DFT results

* gold gallium oxide AuGaO2 (space group P6_3/mmc), at 600 K: r2SCAN heat-carrier mean free path (median) 26 nm, median velocity of the phonons responsible for heat conduction 2.8 km/s, median lifetime of the phonons responsible for heat conduction 10 ps
* strontium manganese nitride SrMnN2 (space group P2_1/c), at 300 K: r2SCAN heat-carrier mean free path (median) 11 nm, median velocity of the phonons responsible for heat conduction 2.4 km/s, median lifetime of the phonons responsible for heat conduction 4.5 ps
* potassium palladium arsenide K2PdAs2 (space group Cmcm), at 300 K: r2SCAN+rVV10 heat-carrier mean free path (median) 18 nm, median velocity of the phonons responsible for heat conduction 1.8 km/s, median lifetime of the phonons responsible for heat conduction 9.1 ps
* Mg2ScCr3S8 (space group R-3m), at 600 K: r2SCAN heat-carrier mean free path (median) 64 nm, median velocity of the phonons responsible for heat conduction 3.3 km/s, median lifetime of the phonons responsible for heat conduction 16 ps
* magnesium hafnium nitride MgHfN2 (space group I4_1/amd), at 600 K: r2SCAN heat-carrier mean free path (median) 73 nm, median velocity of the phonons responsible for heat conduction 4.1 km/s, median lifetime of the phonons responsible for heat conduction 15 ps
* InSb2S4Cl (space group C2/m), at 300 K: r2SCAN+rVV10 heat-carrier mean free path (median) 17 nm, median velocity of the phonons responsible for heat conduction 1.9 km/s, median lifetime of the phonons responsible for heat conduction 8.5 ps
* gallium vanadium oxide GaVO3 (space group Cmcm), at 300 K: r2SCAN+U heat-carrier mean free path (median) 35 nm, median velocity of the phonons responsible for heat conduction 4.0 km/s, median lifetime of the phonons responsible for heat conduction 7.9 ps
* magnesium nickel manganese oxide MgNiMn3O8 (space group R-3m), at 600 K: r2SCAN+U heat-carrier mean free path (median) 24 nm, median velocity of the phonons responsible for heat conduction 4.2 km/s, median lifetime of the phonons responsible for heat conduction 4.8 ps
* cobalt tin sulfide CoSnS (space group P2_1/c), at 300 K: r2SCAN heat-carrier mean free path (median) 150 nm, median velocity of the phonons responsible for heat conduction 3.2 km/s, median lifetime of the phonons responsible for heat conduction 40 ps
* calcium vanadium oxide Ca5VO6 (space group C2/m), at 600 K: r2SCAN+U heat-carrier mean free path (median) 31 nm, median velocity of the phonons responsible for heat conduction 4.4 km/s, median lifetime of the phonons responsible for heat conduction 6.3 ps
* BaCuP (space group P-6m2), at 600 K: r2SCAN heat-carrier mean free path (median) 18 nm, median velocity of the phonons responsible for heat conduction 2.4 km/s, median lifetime of the phonons responsible for heat conduction 6.8 ps
* Ba2(BO3)Br (space group P-3m1), at 300 K: r2SCAN heat-carrier mean free path (median) 24 nm, median velocity of the phonons responsible for heat conduction 1.9 km/s, median lifetime of the phonons responsible for heat conduction 10 ps